According to r2SCAN+rVV10, an unsupported 7-cation-layer Hf₀.₅Zr₀.₅O₂ (001) slab cleaved from the monoclinic P21/c phase (Hf and Zr in alternate planes, bare) (remark: not checked against measurements) has an effective coordination number (ECN) in cation layer 1, counting from the face with higher E_vac of 4.9, an effective coordination number (ECN) in cation layer 2, counting from the face with higher E_vac of 6.4, an effective coordination number (ECN) in cation layer 3, counting from the face with higher E_vac of 6.6, an effective coordination number (ECN) in cation layer 4, counting from the face with higher E_vac of 6.6, an effective coordination number (ECN) in cation layer 5, counting from the face with higher E_vac of 6.6 and an effective coordination number (ECN) in cation layer 6, counting from the face with higher E_vac of 6.3.